Simulation summary

At the PBEsol on HSE06 geometries level, a nitrogen–silver defect pair (N_O–Ag_Zn) in wurtzite zinc(II) oxide (P63mc) (charge q = +2, electron spin 1, symmetry ≈ Cs) shows a net spin on all the Ag atoms of 0.17 electrons, a net spin on all the N atoms of 0.93 electrons, a net spin on all the O atoms of 0.66 electrons and a net spin on all the Zn atoms of 0.23 electrons. According to DD-PBE0 on HSE06 geometries, a substitutional silver impurity (Ag_C) in cubic diamond (carbon) (charge state 0, total spin 3/2, approximate point group Td (-43m)) has a net spin on all the Ag atoms of 0.53 electrons and a net spin on all the C atoms of 2.47 electrons. According to PBEsol on HSE06 geometries, Ag on Si's site in beta-Si3N4 (P63/m) (charge -2, spin 1/2, about Cs symmetry) has a net spin on all the Ag atoms of 0.37 electrons, a net spin on all the N atoms of 0.58 electrons and a net spin on all the Si atoms of 0.05 electrons. According to PBEsol on HSE06 geometries, Ag on Ga's site in wurtzite GaN (P63mc) (charge -1, spin 1/2, about C3v symmetry) has a net spin on all the Ag atoms of 0.29 electrons, a net spin on all the Ga atoms of 0.03 electrons and a net spin on all the N atoms of 0.68 electrons.